Calculated properties

## orthorhombic IrTi<sub>2</sub>B<sub>2</sub> in Pnnm, No. 58, (221) slab
r2SCAN meta-GGA results
surface energy σ: 2.6 J m-2

## cubic Sn<sub>2</sub>La<sub>2</sub>O<sub>7</sub> in Fd-3m, No. 227, (331) slab
r2SCAN meta-GGA results
remark: may be polar
surface energy σ: 1.4 J m-2

## Sm2MgSe4 in Fd-3m, (311) surface
r2SCAN+rVV10 results
surface energy σ: 0.8 J m-2

## orthorhombic Sn<sub>2</sub>Y in Cmcm, No. 63, (101) slab
GGA-PBEsol results
surface energy σ: 1.0 J m-2

## rhombohedral La<sub>2</sub>PTe in R-3m, No. 166, (10-17) slab
r2SCAN meta-GGA results
surface energy σ: 0.8 J m-2

## tetragonal Hg<sub>2</sub>CuBS<sub>4</sub> in I-4, No. 82, (110) slab
r2SCAN meta-GGA results
surface energy σ: 0.3 J m-2

## tetragonal Ru<sub>2</sub>TiHf in P4/mmm, No. 123, (110) slab
r2SCAN meta-GGA results
surface energy σ: 2.6 J m-2

## orthorhombic SnTi<sub>3</sub>C in Cmcm, No. 63, (130) slab
r2SCAN meta-GGA results
surface energy σ: 1.8 J m-2

## Ba5Ru2O9(O2) in C2/c, (010) surface
r2SCAN meta-GGA results
surface energy σ: 0.8 J m-2

## cubic Rh<sub>7</sub>Mg in Fm-3m, No. 225, (211) slab
r2SCAN meta-GGA results
surface energy σ: 2.4 J m-2

## rock-salt ScSb, (100) slab
r2SCAN meta-GGA results
surface energy σ: 0.6 J m-2

## tetragonal GaZn<sub>2</sub>Ta in P4/mmm, No. 123, (112) slab
r2SCAN meta-GGA results
surface energy σ: 1.8 J m-2